Simulation summary

4H-SiC (P63mc), C on Si's site next to Mg on Si's site, 4H polytype, charge 0, spin 1, on the hexagonal site of Si and the quasi-cubic site of Si, about C1 symmetry, nucleus: C with 3 C at 1.42 to 1.56 Å, part of the defect, 2.72 Å from the atom with the most spin; HSE06 (remark: the ground state is unsure); ¹³C hyperfine A-tensor eigenvalue closest to zero 0.05 MHz; middle principal component of the carbon-13 HFC tensor (ordered by magnitude) 3.96 MHz; principal ¹³C hyperfine coupling constant of largest magnitude 4.41 MHz; core-polarization correction to the ¹³C Fermi-contact hyperfine coupling 2.39 MHz
cubic diamond (C), Mg<sub>C</sub>-Sn<sub>C</sub> complex, charge -1, spin 1/2, about C1 symmetry, nucleus: C with 4 C at 1.45 to 1.65 Å and 1 Mg at 1.84 Å, 3.07 Å from the atom with the most spin; HSE06; ¹³C hyperfine A-tensor eigenvalue closest to zero -13.2 MHz; middle principal component of the carbon-13 HFC tensor (ordered by magnitude) -17.5 MHz; principal ¹³C hyperfine coupling constant of largest magnitude -18.5 MHz; core-polarization correction to the ¹³C Fermi-contact hyperfine coupling 0.59 MHz